| Compound | Symmetry | Method | Saturation magnetization [T] |
|---|---|---|---|
| RbPuO(AsO4) | C2/c | r2SCAN+U | 0.35 |
| NaGdHgF6 | P3 | DFT-r2SCAN | 0.72 |